Computed values

## LuPb3 (Pm-3m)
r2SCAN meta-GGA results
magnetization M: 0.00 μB/atom

## CeGdNi2 (Amm2)
r2SCAN meta-GGA results
cell volume per atom: 20.3 Å3/atom

## ordered Ba0.5Sr0.5Cl2O2 (Pmn2_1)
r2SCAN meta-GGA results
magnetization M: 0.00 μB/atom

## BeGe2Ti6 (P-62m)
r2SCAN meta-GGA results
G-modulus: 87 GPa
elastic modulus: 215 GPa

## B3Nb3Ni (Cmcm)
DFT (PBE) results
magnetization M: 0.00 μB/atom

## Al3Pt2Sr (P6/mmm)
r2SCAN meta-GGA results
ΔHf: -0.88 eV/atom

## FeO3Zn2 (I-4m2)
r2SCAN+U results
ΔHf: -1.58 eV/atom

## B3BeO6Rb (P-6)
r2SCAN+rVV10 results
magnetization M: 0.00 μB/atom